Simulation summary

* an extra Ni atom in amorphous La2Si2O7, charge 0, mean over cells: r2SCAN (remark: not checked against measurements; a learned potential made the glass) effective migration barrier over 10 Å, measured from the lowest site 1.82 eV
* Ni_i in amorphous In₂O₃, charge q = +3, average of all cells: r²SCAN+rVV10 on r²SCAN geometries (remark: not checked against measurements; a learned potential made the glass; a lower path may be missing) effective migration barrier over 10 Å, measured from the lowest site 2.76 eV
* Rh_i in amorphous Zr₂Al₂O₇, charge q = +1, average of all cells: r²SCAN+rVV10 on r²SCAN geometries (remark: not checked against measurements; a learned potential made the glass; an electronic state is unsure; a lower path may be missing) effective migration barrier over 10 Å, measured from the lowest site 2.75 eV
* Sr_i in amorphous HfO₂, charge q = +2, average of all cells: r2SCAN (remark: not checked against measurements; a learned potential made the glass; a lower path may be missing; a saddle is unconfirmed; the glass settles at the lowest site, which raises the barrier) effective migration barrier over 10 Å, measured from the lowest site 6.25 eV